Formula & Symmetry & System & Functional & Remark & Axial ⁴⁷Ti hyperfine coupling b (A∥ = a + 2b) [MHz] \\
\hline
o-hafnia & Pca2$_{1}$ & Ti$_{\mathrm{Hf}}$-V$_{\mathrm{O}}$ associate, charge +1, spin 1/2, on the O site with 4 Hf at a mean 2.18 Å, about C1 symmetry, nucleus: Ti with 6 O at 1.91 to 2.30 Å, part of the defect and with the most spin & DD-PBE0 on HSE06 geometries & transition-metal guests' couplings missed their lab check; the electron may be partly the host's own; the orbital term is left out, and may be large & 14.1 \\
4H-silicon carbide & - & O$_{\mathrm{C}}$-Ti$_{\mathrm{Si}}$ associate, 4H polytype, charge -1, spin 1/2, on the hexagonal site of C and the quasi-cubic site of Si, about Cs symmetry, nucleus: Ti with 1 O at 2.04 Å, 3 C at 2.07 to 2.30 Å and 1 Si at 2.61 Å, part of the defect and with the most spin & DD-PBE0 on HSE06 geometries & transition-metal guests' couplings missed their lab check; the orbital term is left out, and may be large & 11.5 \\
hafnon (hafnium orthosilicate) & - & Ti$_{\mathrm{Hf}}$-V$_{\mathrm{O}}$ associate, charge -2, spin 1, about Cs symmetry, nucleus: Ti with 6 O at 2.21 to 2.55 Å, part of the defect and with the most spin & r²SCAN on HSE06 geometries & transition-metal guests' couplings missed their lab check; the orbital term is left out, and may be large; in a test radical the isotropic part was over 25% off the all-electron value & -5.57 \\
ordered Hf$_{0.5}$Zr$_{0.5}$O$_{2}$ & Pc & La$_{\mathrm{Hf}}$-Ti$_{\mathrm{Hf}}$ associate, polar orthorhombic phase, Hf and Zr in alternate (001) planes, charge 0, spin 1/2, about C1 symmetry, nucleus: Ti with 7 O at 1.86 to 2.40 Å, part of the defect, 2.16 Å from the atom with the most spin & HSE06 & transition-metal guests' couplings missed their lab check; a lower, rearranged state exists; the orbital term is left out, and may be large & 0.24 \\
AlN (aluminum nitride) & - & O$_{\mathrm{N}}$-Ti$_{\mathrm{Al}}$ associate, charge +1, spin 1/2, about Cs symmetry, nucleus: Ti with 3 N at 1.94 to 2.07 Å and 1 O at 2.10 Å, part of the defect and with the most spin & HSE06 & transition-metal guests' couplings missed their lab check; the orbital term is left out, and may be large & 16.0 \\
monoclinic zirconium dioxide & - & Hf$_{\mathrm{Zr}}$-Ti$_{\mathrm{Zr}}$ associate, charge -1, spin 1/2, about C1 symmetry, nucleus: Ti with 7 O at 2.03 to 2.34 Å, part of the defect and with the most spin & PBEsol on HSE06 geometries & transition-metal guests' couplings missed their lab check; the orbital term is left out, and may be large & 14.0 \\